Compound	Space group	System	Theory	Remark	Result
Cd1 Mg3 Te6 Zn2	Cm	-	DD-r2SCANH	-	calculated band gap 2.3 eV
Mo1 P2 V1	P-3m1	(10-10) facet, 10.9 Å film	vdW-DF3-opt1	-	electronic DOS in a window of about ±0.2 eV centered on the Fermi energy 0.667 states/eV per atom
V3Co7	C2/m	(100) surface, 6.2 Å film	r²SCAN	doubtful	mean nearest-neighbour distance 2.395 Å; slab thickness d between the centres of the outermost atoms 4.823 Å; minimum nearest-neighbour distance 2.373 Å
Ba1 La1 P2 Pd2	P-3m1	-	MACE-MPA-0 (machine-learned potential)	-	C44 27.29 GPa; ν_VRH 0.333; vL (polycrystal) 4.201 km/s; S-wave velocity of the polycrystalline material 2.104 km/s; Debye temperature from elastic constants 247.4 K
In4Hf3O12	P1	-	PBEsol	-	photon energy at which the absorption coefficient reaches 10 μm⁻¹ 3.943 eV; reflectance at 589 nm 15.55 %; RI at 589 nm 2.302; extinction coefficient k at 589 nm 0.000; RI at 193 nm 2.381; extinction coefficient k at 193 nm 1.075
Zr3TiVN5	Imm2	(010) surface, 6.7 Å film	PBEsol	not the ground state	electronic DOS in a window of about ±0.2 eV centered on the Fermi energy 0.546 states/eV per atom; highest spin moment of any atom 0.000 μ_B
Rh1 V8	I4/mmm	-	HSE06	-	electronic DOS in a window of about ±0.4 eV centered on the Fermi energy 0.887 states/eV per atom
F6 Ga1 Na1 Sr1	P312	-	mTASK	-	calculated largest energy gap near the Fermi level 10.29 eV; calculated gap between the highest occupied and lowest unoccupied levels 10.29 eV
Al1 Ba1 Cu2	Pmmn	(0 1 0) facet, 3.5 Å film	HSE06	doubtful	WF 3.6 eV
Cd2 Mg1 Te4 Zn1	Amm2	-	HSE06	-	lattice parameter a 4.542 Å; lattice constant b 9.106 Å; unit-cell edge length c 12.86 Å; D_calc 5.152 g/cm^3; mean nearest-neighbour distance 2.741 Å; average distance d_avg from Mg to the 4 nearest atoms 2.775 Å
Mn1 Na2 S4 Ti1	P2/m	Fe_Mn, 1 in 4	r²SCAN	-	substitution energy E_sub 1.3 eV
Pd1 Rh1	-	film, in (0001) orientation,, about 9 Å thick ({0001} on the underlying hexagonal axes), with Ni for the outermost Pd	HSE06	-	electronic DOS in a window of about ±0.2 eV centered on the Fermi energy 0.598 states/eV per atom; electron spin polarization in an energy window around EF -60.64 %; highest spin moment of any atom 1.257 μ_B